With HSE06-D3(BJ)//r2SCAN+rVV10, we obtain for the reaction O-H* + Hf(NMe2)4 → O-Hf(NMe2)3* + HNMe2 (first ligand exchange) on hydroxylated monoclinic ZrO₂(001) with 7.5 bridging OH/nm² (periodic surface cell, 1.07 nm²) (remark: r2SCAN+rVV10 missed its lab check on barriers; no saddle was found; the barrier from the intact adsorbed state is unknown) an overall barrier (largest rise from any state to a later one, desorption included) of 0.52 eV. Calculations on a Zn atom (bonded to 4 O at 1.92 to 2.10 Å) in a-InGaZnO (In:Ga:Zn = 1:1:2) (sample 5, generated by quenching, no defect introduced) with HSE06 on r2SCAN geometries (remark: such values missed their lab check; a learned potential made the glass) yield a quadrupole coupling C_Q of ⁶⁷Zn of 24.0 MHz. Calculations on Fe on Ga's site at the I2 stacking fault on (0001) in GaN (space group P63mc) (charge 0) with r²SCAN yield a Bader charge of Fe (on the site nearest the fault plane) of 1.52 e, a distance from Fe to its nearest atom (on the site nearest the fault plane) of 1.963 Å, a Bader charge of Fe (far from the fault) of 1.54 e, a distance from Fe to its nearest atom (far from the fault) of 1.966 Å and a relaxation volume (far from the fault) of 0.9 Å³. Calculations on the band of the bend of SiH bonded to C and two Si (mixed with the skeletal bend at C bonded to four Si; C-Si stretch of SiH2 bonded to C and Si; the highest in wavenumber of 3 such; one mode per cell) at the reacting site after the step Si2H6(g) → Si2H5* + H* (at the two atoms of one dimer (bare Si and bare C)) on bare Si(001) slab with the (2×1) reconstruction (supercell cross-section 2.4 nm²) with PBEsol (remark: not checked against measurements; the product may have lower forms; rough, from few k-points) yield an infrared intensity (per cell, summed over both in-plane directions) of 10 km/mol. With PBEsol ΔSCF on r2SCAN geometries, we obtain for the Cu–Sn complex (Cuᵢ–Sn_Si) in quartz (SiO₂) (space group P3₂21) (charge +1, atom: Cu with 2 O at 1.89 to 1.92 Å, part of the defect) (remark: such values missed their lab check, which had only other elements) a core-level Cu 2p binding-energy shift (relative to interstitial Cu at charge +1) of -0.12 eV. With r²SCAN, we obtain for diffusion of palladium along a Σ7 (321)[-111] symmetrical tilt grain boundary in face-centered cubic gold (remark: this method missed its lab check; may depend on the cell's width) an activation energy including any defect formation (along [1-45]) of 1.01 eV, an activation energy in the easiest direction minus the bulk's of -0.44 eV and an activation energy in the easiest direction minus the bulk's, plus the segregation energy of -0.40 eV. Calculations on As on C's site next to B on C's site in C (space group Fd-3m) (in its lowest form at each charge) with r²SCAN yield a relaxation volume (charge 0) of 12.5 Å³, a slope of the formation energy with tensile biaxial strain in the (001) plane (charge 0) of -630 meV/%, a slope of the formation energy with tensile strain under uniaxial stress along [110] (charge 0, minimum over orientations) of -312 meV/% and a slope of the formation energy with tensile strain under uniaxial stress along [110] (charge 0, maximum over orientations) of -310 meV/%. Calculations on the gas-phase reaction ZnHEt → ZnH2 + C2H4 with transition-state theory on PBE0-D3(BJ) (remark: not checked against measurements) yield a log10 of the high-pressure rate constant in s⁻¹ (200 °C) of -7.5, a log10 of the high-pressure rate constant in s⁻¹ (300 °C) of -4.0 and a log10 of the high-pressure rate constant in s⁻¹ (400 °C) of -1.4.